First-principles data

At the PET-MAD-S 1.6 (machine-learned potential) level, the (11-20) surface of NbMoN2 (P-6m2) (4.4 Å film) shows a surface energy of 1.94 J/m².